DFT results

compound; space group; system; functional; remark; average electron effective mass [m0]
NaSbF6; Fm-3m; uniaxial strain ε = -0.8% along [110]; r2SCAN; -; 0.95
HfTi3O8; P2/m; -0.5% biaxial strain parallel to (100); PBE+U; doubtful; 0.83
HfZrTi2O8; C222; uniaxial strain ε = +1.5% along [010]; r2SCAN; doubtful; 0.86
BaSrTi2O6; P4mm; -; PBEsol; -; 0.57
SnGeSe2; Pmc2_1; uniaxial strain ε = +1% along [100]; LDA; doubtful; 0.20
cubic perovskite CsCdF3; -; +3% biaxial strain parallel to (111); r2SCAN; -; 0.42
Li5SbO; F-43m; -; r2SCAN; -; 0.20
Sr2HfPbO6; I4/m; -; r2SCAN; -; 0.41
Sr2SiN2Cl2; C2/m; -; PBE; -; 0.46
CSi7; I-42m; -; PBE; -; 0.29
K2PbSnBr6; P4/mmm; 0.5 GPa; PBE; -; 0.17
BaPbTi2O6; Pmm2; -; PBE+U; doubtful; 0.76
ScInAlN3; Cm; -; PBEsol; -; 0.30
ScZnAlO4; R3m; -3.6% biaxial strain in the (0001) plane, other dimensions held; PBEsol; -; 0.44
GeS; -; 2D slab; GLLB-SC; -; 0.19
Cs2SnBrI5; I4mm; -; r2SCAN; -; 0.28
Ti2Si3C5; P3m1; -; WC; doubtful; 0.92
orthorhombic Ca2Si; Pnma; uniaxial strain ε = -3% along [010]; PBEsol; -; 0.16
Si2N2O; Cmc2_1; -1.5% biaxial strain parallel to (010); PBE; -; 0.46
GaBNP; P-6m2; +1% biaxial strain parallel to (0001); LDA; -; 0.21
BaSrZr2O6; Imm2; 4 GPa; r2SCAN; -; 0.66
KInP2O7; C2; -; PBEsol; -; 0.60
InTaC2; P6_3mc; -; PBEsol; -; 0.71
YGaN2; P3m1; -; SCAN; -; 0.15
spinel Sc2ZnO4; -; -; LDA; -; 0.41
YTaO4; P2_1; -2% biaxial strain parallel to (001); PBEsol; -; 1.55
PbZnO2; P4/nmm; +1% biaxial strain in the (001) plane; PBEsol; doubtful: the gap is so narrow that the bands may be inverted; 0.25
HfPtS4; P2/m; +0.8% biaxial strain parallel to (001); PBE+D3(BJ); doubtful: the k-points may have missed a band edge, or a crossing of bands; 0.46
rhombohedral perovskite BiAlO3; -; -; PBEsol; -; 0.41
Sn3Ge3N8; Pm; under biaxial strain of -2.25% in the (001) plane, other dimensions fixed; PBEsol; -; 0.18
Hf3Si3N8; R3; -; PBE; -; 0.91
Pb2LaTaO6; R-3; -; PBE; -; 0.47